{"compound": "polar o-Hf0.5Zr0.5O2 with 3.12% of the cations replaced by Ca and 1.56% of the O sites left vacant as compensation", "system": "Zr16Hf15CaO63 SQS supercell, one configuration, matched to the polar phase's (111) plane at -1% biaxial strain, own lowest-energy orientation", "method": "r²SCAN+rVV10", "mean qB(Ca) [e]": 1.58, "mean qB(Hf) [e]": 2.73, "mean qB(Zr) [e]": 2.69, "mean qB(O) [e]": -1.36}
{"compound": "calcium-doped HfO2, antipolar orthorhombic phase (Pbca), 3.12% of cation sites doped, 1.56% of oxygen sites vacant as compensation", "system": "Hf31CaO63 SQS supercell, one configuration, matched to the polar phase's (111) plane at 0% biaxial strain, own lowest-energy orientation", "method": "r²SCAN+rVV10", "mean qB(Ca) [e]": 1.58, "mean qB(Hf) [e]": 2.73, "mean qB(O) [e]": -1.37}